Crystal	Symmetry	Case	Theory	Result	experimental value
Fe2W3O8	Cc	element: Fe	PBEsol+U+V (U and V by linear response)	largest atomic magnetic moment from PBEsol+U+V 3.42 Bohr magnetons	-
LaSbTe	P4/nmm	-	r2SCAN+rVV10	E_f -1.49 eV/atom	-
Ge2TeI2	R-3m	-	r2SCAN+D4	K_0 22 GPa	-
molybdic oxide	Pc	-	r2SCAN meta-GGA	calculated electronic band gap 2.43 eV	MoO3 (Pnma): optical gap 3.05 eV
gallia	Ia-3	temperature: 300	Boltzmann equation in r2SCAN	mean phonon thermal conductivity at 300 K calculated with the r2SCAN functional 9.1 W/m·K; minimum principal component of κ_ph(300 K) from the BTE at the r²SCAN level 9.11 W/m·K; κ_ph anisotropy ratio (max/min, 300 K, r2SCAN-BTE) 1.00; mean phonon Γ/ω at 300 K (r2SCAN BTE) 2.60 %; r2SCAN BTE coherent share of κ_lat at 300 K 16.00 %	Ga2O3 (β, C2/m): thermal conductivity 21 W/(m K)
chalcopyrite silver indium ditelluride	-	-	r2SCAN+rVV10	E_f -0.33 eV/atom	formation enthalpy -123 kJ/mol
Ag2Ti2VO6(PO4)	Pna21	temperature: 300	Boltzmann equation in r2SCAN+rVV10	Tr(κ_L)/3 at 300 K from DFT (r2SCAN) and the Boltzmann transport equation 0.99 W/m·K; minimum principal component of κ_ph(300 K) from the BTE at the r²SCAN level 0.85 W/m·K; κ_ph anisotropy ratio (max/min, 300 K, r2SCAN-BTE) 1.28; average frequency-normalised phonon broadening at 300 K from r2SCAN including dispersion interactions 5.4 %; wave-like tunneling fraction of the lattice thermal conductivity at 300 K from r2SCAN with van der Waals corrections 72 %	-
Bi3IrO7(011) slab	Cmcm	-	r2SCAN meta-GGA	E_vac − E_F 4.90 eV	-